- YRh4ZnGa2 (P4/mmm): DFT-r2SCAN NN Rh–Ga separation 2.61 Å, NN Rh–Zn separation 2.61 Å, NN Y–Rh separation 2.76 Å
- monoclinic Mn$_{4}$S$_{2}$Se$_{3}$ (C2/m, No. 12): DFT-HSE06 calculated band gap E$_{g}$ 0.00 eV
- trigonal GaGeMo (P3$_{2}$12, No. 153): DFT-r2SCAN interband ε$_{2}$ at 0.5 eV 23, interband ε$_{2}$ at 0.75 eV 16, interband ε$_{2}$ at 1 eV 18, interband ε$_{2}$ at 1.25 eV 16, interband ε$_{2}$ at 1.5 eV 18, interband ε$_{2}$ at 2 eV 18
- tetragonal Ir$_{5}$NiRh$_{4}$ (P4/mmm, No. 123): DFT-r2SCAN zz component of the Ni electric-field-gradient tensor in its principal axis system 2.60 ×10²¹ V/m², η$_{Q}$(Ni) 0.00, Ni quadrupolar coupling constant C$_{Q}$ (absolute value) 10.2 MHz, highest-frequency Ni NQR line 5.10 MHz
- Y2Pt4AuSi3 (P-4m2): DFT-r2SCAN NN Pt–Si separation 2.28 Å, NN Pt–Au separation 2.67 Å, NN Y–Pt separation 3.04 Å
- La4O3N2 (C2/m): DFT-r2SCAN average QTAIM atomic volume of La 21.1 Å^3, average QTAIM atomic volume of O 16.8 Å^3, average QTAIM atomic volume of N 19.5 Å^3
- orthorhombic BaBiLiS$_{3}$ (Pnma, No. 62): DFT-r2SCAN mean atomic volume 24.7 Å3/atom
- tetragonal Ge$_{2}$ScTi$_{2}$Y (P4mm, No. 99): DFT-r2SCAN mean atoms-in-molecules (AIM) charge on Y 1.57 e, mean atoms-in-molecules (AIM) charge on Sc 1.45 e, mean atoms-in-molecules (AIM) charge on Ti 0.73 e, mean atoms-in-molecules (AIM) charge on Ge -2.25 e